We ran r²SCAN on the Os–InGaP<sub>2</sub>(001) interface and found that its interface energy is 1.54 J/m².
When Er3Si5 on ZnTe(110) is calculated with r²SCAN, the interface energy is -0.337 J/m².
When C(0001) (P6<sub>3</sub>/mmc) on a SiO<sub>2</sub>(101) (P4<sub>1</sub>2<sub>1</sub>2) substrate is calculated with r2SCAN+rVV10 (remark: this method failed a lab check: work of separation), the work of separation is 0.250 J/m².
We ran r²SCAN on Gd3Si5 on InAs(001) and found that its interface energy is -0.00717 J/m².
When P63/mmc V2AlC(0001) on Pbcn BiVO4(001) is calculated with r2SCAN+rVV10, the shortest distance across is 1.97 Å and the interface dipole is -0.760 eV.
When Mg<sub>2</sub>Si(111) (Fm-3m)/BaO(100) (Fm-3m) is calculated with r2SCAN+rVV10 with HSE06 band edges, the valence offset (film less substrate) is 2.89 eV and the conduction offset (film less substrate) is 0.203 eV.
We ran r2SCAN+rVV10 on ScAl<sub>3</sub>(100) (Pm-3m) on a Mo<sub>2</sub>B(211) (I4/mcm) substrate and found that its work of separation is 3.99 J/m², its shortest distance across is 2.20 Å and its contact potential is -0.388 eV.
When F-43m BN(110) on P-3m1 HfS2(0001) is calculated with r2SCAN+rVV10 with HSE06 band edges, the valence offset (film less substrate) is -1.19 eV and the conduction offset (film less substrate) is 2.75 eV.